First-principles data

Formula & Case & Theory & Remark & Arrhenius activation energy of molecular desorption at 250 °C [eV] & log10 of the rate coefficient for molecular desorption in s⁻¹ at 150 °C & log10 of the rate coefficient for molecular desorption in s⁻¹ at 250 °C & log10 of the rate coefficient for molecular desorption in s⁻¹ at 350 °C \\
\hline
amorphous SiO2 with 4.1 OH/nm² & Mo(C6H6)2 adsorbed on a full inhibitor layer of bis(dimethylamino)dimethylsilane (bound by SiMe2(NMe2)2 + H* → SiC4H12N* + C2H7N; 2.1 per nm²), lateral cell area: 1.45 nm² & transition-state theory on ωB97M-V//r2SCAN+rVV10 & not checked against measurements; a structure isn't fully relaxed; one patch of a glass that a learned potential made; the slab has a lower form; with estimated vibrations & 0.71 & 7.9 & 9.6 & 10.7 \\